Computed values

crystal  space group  case  functional  remark  formation energy E_f [eV]
Ca6Mg2N  Fm-3m  neutral Ca interstitial, 36-atom cell, from the pure elements  PBEsol  doubtful  2.45